{"formula": "T-phase (P4mm) PbTiO3 (001) layer between two grounded Pt (001) contacts", "case": "17 cation planes thick, ending in PbO, fcc Pt strained to fit the film, single domain", "xc": "r2SCAN+rVV10", "remark": "not checked against measurements", "electrode ε2 (lower principal value, matched to film, tensile +) [%]": -1.4, "higher principal misfit strain in the electrode fitted to the film (+ tensile, − compressive) [%]": -1.4}
{"formula": "shorted metal-ferroelectric-metal structure of Pca2_1 Hf0.5Zr0.5O2(001) with Cu(111) as top and bottom electrodes", "case": "ferroelectric: ordered alloy, 8 cation layers, single domain, electrodes: FCC Cu strained to the ferroelectric, interfaces: abrupt, polarization reference: cubic fluorite", "xc": "r2SCAN+rVV10", "remark": "not checked against measurements", "electrode ε2 (lower principal value, matched to film, tensile +) [%]": -4.8, "higher principal misfit strain in the electrode fitted to the film (+ tensile, − compressive) [%]": 0.7}
{"formula": "short-circuited Cu(111)/wurtzite GaN(0001)/Cu(111) capacitor", "case": "ferroelectric: 8 cation layers, single domain, electrodes: FCC Cu strained to the ferroelectric, interfaces: abrupt", "xc": "r2SCAN+rVV10", "remark": "not checked against measurements", "electrode ε2 (lower principal value, matched to film, tensile +) [%]": -3.7, "higher principal misfit strain in the electrode fitted to the film (+ tensile, − compressive) [%]": -3.7}
{"formula": "shorted metal-ferroelectric-metal structure of Pca2_1 ZrO2(001) with Mo(110) as top and bottom electrodes", "case": "monodomain film of 6 cation layers, body-centered cubic molybdenum strained to match it, abrupt interfaces, cubic fluorite as the nonpolar reference", "xc": "r2SCAN+rVV10", "remark": "not checked against measurements", "electrode ε2 (lower principal value, matched to film, tensile +) [%]": 1.2, "higher principal misfit strain in the electrode fitted to the film (+ tensile, − compressive) [%]": 3.0}